Computed values

otherwise hydrogen-covered silicon (110) face, band of the Ge-H stretch of GeH3 bonded to Ge (one mode per cell) at the reacting site after the step Ge2H6(g) → GeH3* + GeH3* (at two bonded surface atoms (bare Si and bare Ge)), 1.3 nm² cell / r²SCAN+rVV10 (remark: the product may have lower forms) / average length of the stretching bonds 1.524 Å / interatomic force constant along the bond axis, from the Cartesian Hessian 16.1 eV/Å²
(101)-oriented alpha-cristobalite SiO₂ with 4.9 surface NH₂ sites per nm², band of the symmetric N-H stretch of weakly hydrogen-bonded NH2 bonded to Hf and Si (one mode per cell) at the reacting site after the step N-H* + HfCl4 → N-HfCl3* + HCl, 1.6 nm² cell / r²SCAN+rVV10 (remark: one of several forms of this termination; the product may have lower forms) / average length of the stretching bonds 1.024 Å / interatomic force constant along the bond axis, from the Cartesian Hessian 37.8 eV/Å² / d_HB(H···N) 2.53 Å
Si₃N₄ (amorphous, surface NH₂: 4.3 nm⁻², surface NH: 4.3 nm⁻²), band of the antisymmetric N-H stretch of NH2 bonded to Si (the higher in wavenumber of 2 such; one mode per cell) at the reacting site after the step N-H* + SiMe3(NMe2) → N-SiMe3* + HNMe2, 1.2 nm² cell / rev-vdW-DF2 (remark: one small patch, and a learned potential made the glass; the product may have lower forms) / average length of the stretching bonds 1.022 Å
clean Mo(110), band of the antisymmetric W-F stretch of F bonded to Mo and W (2 modes per cell) at the reacting site before the step WF5* → WF4* + F* (earlier: WF6 dissociates at its bond to F), 1.1 nm² cell / PBEsol / average length of the stretching bonds 1.980 Å
hydroxylated m-HfO₂(-111) surface (OH coverage: 2.3 nm⁻² terminal, 2.3 nm⁻² bridging), band of the C-C stretch of CH3 bonded to C (mixed with the C-C stretch of CH2 bonded to C and Si; one mode per cell) at the reacting site after the step O-H* + Si(nPr)Cl3 → O-Si(nPr)Cl2* + HCl, 1.3 nm² cell / rev-vdW-DF2 (remark: the product may have lower forms) / average length of the stretching bonds 1.530 Å
clean Ru(0001), band of the antisymmetric C-H stretch of CH3 bonded to N (2 modes per cell) at the reacting site after the step NMe2* → MeN=CH2* + H* (earlier: NMe2 is adsorbed alone), 1.0 nm² cell / PBEsol (remark: the product may have lower forms) / average length of the stretching bonds 1.108 Å
OH-terminated α-Al₂O₃(0001) with 15.3 bridging OH nm⁻², band of the O-H stretch of hydrogen-bonded OH bonded to two Al (one mode per cell) at the reacting site before the step Ru(dmbd)(CO)3 → Ru(dmbd)(CO)2* + CO (dmbd = 2,3-dimethylbutadiene), 1.4 nm² cell / PBEsol / average length of the stretching bonds 0.989 Å
amorphous InGaZnO₄ slab bearing 6.9 OH per square nanometer of surface, band of the symmetric Ga-O stretch of OH bonded to Ga and W (mixed with the bend of OH bonded to Ga and W; one mode per cell) at the reacting site after the step O-WF5* + H2O → O-WF4(OH)* + HF (earlier: WF6 binds at O-H and loses F as HF), 1.2 nm² cell / PBEsol (remark: one small patch, and a learned potential made the glass; the product may have lower forms) / average length of the stretching bonds 1.967 Å
clean 2×1-reconstructed Si₀.₅Ge₀.₅(001) surface, band of the symmetric C-H stretch of CH3 bonded to Si (one mode per cell) at the reacting site after the step SiH3CH3(g) → SiH2CH3* + H* (at the two atoms of one dimer (bare Si and bare Si)), 2.5 nm² cell / PBEsol (remark: the product may have lower forms) / average length of the stretching bonds 1.103 Å
hydroxylated m-ZrO₂(-111) with 4.5 bridging OH/nm², band of the O-H stretch of OH bonded to Hf and two Zr (one mode per cell) at the reacting site before the step O-H* + O-HfCl3* → (O)2HfCl2* + HCl (earlier: HfCl4 binds at O-H and loses Cl as HCl), 1.3 nm² cell / rev-vdW-DF2 / average length of the stretching bonds 0.978 Å
clean Ir(111), band of the C-C stretch of CH3 bonded to C (one mode per cell) at the reacting site before the step Et* + H* → C2H6 (earlier: C2H6 dissociates at a bond to H), 1.0 nm² cell / PBEsol / average length of the stretching bonds 1.507 Å
hydroxylated MgO(111) with 13.1 bridging OH groups per nm², band of the O-H stretch of hydrogen-bonded OH bonded to three Mg (the lower in wavenumber of 2 such; one mode per cell) at the reacting site after the step O-H* + Hf(NMe2)4 → O-Hf(NMe2)3* + HNMe2, 0.9 nm² cell / rev-vdW-DF2 (remark: the product may have lower forms) / average length of the stretching bonds 0.988 Å